Computed values

diamond cubic Si (Fd-3m), Ir on Si's site, charge 0, spin 1/2, about C3v symmetry, nucleus: Ir with 4 Si at 2.31 to 2.34 Å, part of the defect and with the most spin / DD-PBE0 on HSE06 geometries (remark: transition-metal guests' couplings missed their lab check; the orbital term is left out, and may be large; the isotropic part lacks core polarization) / axial ¹⁹³Ir hyperfine coupling b (A∥ = a + 2b): 23.5 MHz